HSE06@PBE run on In2GaAlN4 [Cm], -1% biaxial strain in the (001) plane finished: calculated smallest direct gap = 1.740 eV
PBEsol run on wurtzstannite CZGS finished: volume = 18 Å³/atom